crystal & symmetry & system & method & remark & surface energy γ [J/m2] \\
\hline
Li$_3$YBi$_2$ & No. 164 & (10-10) surface, 16.1 Å film & DFT (PBEsol) & doubtful: it includes the strain energy of another functional's geometry & 0.89 \\
PbAl$_2$HfO$_6$ & No. 164 & (11-20) surface, 7.0 Å film & CHGNet 0.3.0 (machine-learned potential) & - & 0.35 \\
RuPt & No. 187 & (11-20) surface, 8.2 Å film & DFT (PBEsol) & - & 2.74 \\
LiAg$_2$Cd & No. 123 & (110) surface, 4.5 Å film & DFT (PBEsol) & - & 0.77 \\